With r2SCAN meta-GGA, we obtain for Nb$_4$Ni$_4$P$_4$Ta [I4/m] (remark: −2.46 eV and −0.52 eV on other faces) an adsorption energy of O by r2SCAN of -2.43 eV.
With r2SCAN meta-GGA, we obtain for a (10$\bar{1}$0) slab of N$_2$SiTi$_3$ [P6$_3$/mmc] an adsorption energy of O by r2SCAN of -1.738 eV.
With r2SCAN meta-GGA, we obtain for a (11$\bar{2}$0) slab of Mn$_3$Pd$_5$Sn$_2$ [R$\bar{3}$m] an adsorption energy of O by r2SCAN of -0.36 eV, an adsorption energy of CO by r2SCAN of -1.05 eV and an adsorption energy of O less that of CO by r2SCAN of 0.689 eV.
With r2SCAN meta-GGA, we obtain for a (11$\bar{3}$) slab of Ni$_3$P$_2$Y [C2/m] an adsorption energy of O by r2SCAN of -0.57 eV, an adsorption energy of N by r2SCAN of -0.06 eV and an adsorption energy of N less that of O by r2SCAN of 0.506 eV.
With r2SCAN meta-GGA, we obtain for a (0001) slab of Ir$_3$Ru$_4$ [P6$_3$/m] an adsorption energy of O by r2SCAN of -0.31 eV, an adsorption energy of CO by r2SCAN of -2.25 eV and an adsorption energy of O less that of CO by r2SCAN of 1.937 eV.
Calculations on a (101) slab of CoGeHf [Pnma] with r2SCAN meta-GGA yield an adsorption energy of O by r2SCAN of -2.647 eV.
Calculations on a (110) slab of Ta$_8$Zn [I4/mmm] with r2SCAN meta-GGA yield an adsorption energy of O by r2SCAN of -3.195 eV.
Calculations on a (231) slab of NbNi$_4$P$_4$V$_4$ [I4/m] with r2SCAN meta-GGA yield an adsorption energy of O by r2SCAN of -2.04 eV, an adsorption energy of C by r2SCAN of 1.29 eV and an adsorption energy of C less that of O by r2SCAN of 3.34 eV.